Computed values

crystal & space group & case & theory & cell volume per atom [Å3/atom] \\
\hline
CoCuZnAl & P4mm & at 8 GPa & DFT (PBE) & 11.8 \\